We ran PBEsol on MgSc2Al (Fm-3m) and found that its lowest optical phonon at the zone centre (negative if imaginary) is 212.0 cm⁻¹.
When an ultrathin sheet of MoS2 (-2% uniaxial strain along the shortest lattice vector) is calculated with PET-OMAD-S (machine-learned potential), the lowest optical phonon at the zone centre (negative if imaginary) is 266.2 cm⁻¹.
We ran rigid-ion Morse (force field) on tetragonal Ba2O6SnZr (P4/mmm, #123) and found that its lowest optical phonon at the zone centre (negative if imaginary) is 96.57 cm⁻¹.
When an ultrathin sheet of S2W (+1% uniaxial strain along the shortest lattice vector) is calculated with Stillinger-Weber (force field), the lowest optical phonon at the zone centre (negative if imaginary) is 276.4 cm⁻¹.